DFT results

Compound & System & Theory & Remark & Nuclear quadrupole coupling constant C_Q of ¹⁷O [MHz] & Quadrupole asymmetry parameter η \\
\hline
amorphous InGaZnO4 (cooled at 3 K/ps) & O atom (bonded to 1 In, 1 Ga and 1 Zn; 3.98 Å from the defect) at interstitial H (charge +1; as a hydroxyl; nearest metals Zn at 2.4 Å, Zn at 2.4 Å, In at 2.6 Å, Zn at 2.7 Å and In at 2.9 Å) & r²SCAN & such values missed their lab check; a learned potential made the glass & 5.58 & 0.57 \\